## HgIn (#166)
r2SCAN+rVV10 results
formation energy per atom: 0.0 eV atom⁻¹